Crystal & Space group & Method & Bulk modulus [GPa] & observed \\
\hline
RuCrZrMo & P4mm, no. 99 & PBEsol & 222 & - \\
ordered GaSe$_{1.75}$S$_{0.25}$ & P1, no. 1 & PET-OMAD-S (machine-learned potential) & 25 & - \\
AuLaOS & Cmme, no. 67 & PBEsol & 86 & - \\
CdPb$_{3}$Se$_{2}$Te$_{2}$ & R3m, no. 160 & PET-MAD-S 1.6 (machine-learned potential) & 44 & - \\
Pt2Cu3Ni3 & Fmmm & PBEsol & 219 & - \\
Cs2Mg2Au2SeS3 & Cm & PBEsol & 24 & - \\
GaZn$_{2}$Sc$_{3}$ & P-3m1, no. 164 & PBEsol & 85 & - \\
AlGaNAs & Cc, no. 9 & PBEsol & 116 & - \\
Cd$_{2}$Mg$_{3}$Sr & P6/mmm, no. 191 & PBEsol & 37 & - \\
NaGeO$_{6}$I & P312, no. 149 & PBEsol+D3(BJ) & 72 & - \\
ZnRhMg & Amm2, no. 38 & PBEsol & 122 & - \\
ordered AuAlS$_{0.5}$Se$_{1.5}$ & C2, no. 5 & rVV10+U & 39 & - \\
InAlSiS & Cc, no. 9 & PET-MAD-S 1.6 (machine-learned potential) & 60 & - \\
NbTa$_{2}$ & I4/mmm, no. 139 & BEEF-vdW & 188 & - \\
LaHTeSe & Pm & PET-MAD-S 1.6+D3(BJ) (machine-learned potential) & 40 & - \\
wurtzite GaAs & P63mc & PBEsol & 70 & GaAs (cubic, F-43m): bulk modulus = 75 GPa \\
Cu2ZnI4 & P-42m & LDA & 34 & - \\
Pt$_{5}$Mo & Cmmm, no. 65 & SevenNet-0 (machine-learned potential) & 241 & - \\
ordered In$_{0.4}$Ga$_{0.4}$Al$_{0.2}$Sb & R3m, no. 160 & PET-MAD-S 1.6 (machine-learned potential) & 46 & - \\
Mo$_{5}$Ta$_{3}$ & Cmmm, no. 65 & PBEsol & 255 & - \\
ordered In$_{0.25}$Al$_{0.75}$P$_{0.75}$Sb$_{0.25}$ & R3m, no. 160 & PET-OMAD-S (machine-learned potential) & 68 & - \\
KIBr & C2/m, no. 12 & PET-OMAD-S (machine-learned potential) & 11 & - \\
chalcopyrite InAuTe$_{2}$ & - & PET-OMat-S (machine-learned potential) & 42 & - \\
InKSi & P-6m2, no. 187 & PBEsol & 29 & - \\